We ran r²SCAN on MgCdInAsSe2 (space group P63mc) and found that its bulk modulus B is 52 GPa. We ran r2SCAN+rVV10 on HfRhBi (space group Pnma) and found that its E$_{form}$ is -0.45 eV/atom.